* (100)-oriented PdNiSi2 surface (P21), 13.4-Å-thick slab: PBEsol N(E) within ~0.2 eV of E_F 0.393 states/eV per atom
* lanthanum trialuminide (LaAl3), (0001)-oriented film, film thickness ~9 Å: PBEsol (remark: doubtful) N(E) within ~0.2 eV of E_F 0.556 states/eV per atom
* VMoN2 (P-6m2), (11-20) surface, 5.7 Å film: LDA N(E) within ~0.2 eV of E_F 0.606 states/eV per atom
* (100)-oriented TiNiGe2 surface (Pmn21), 7.7-Å-thick slab: r²SCAN N(E) within ~0.2 eV of E_F 0.585 states/eV per atom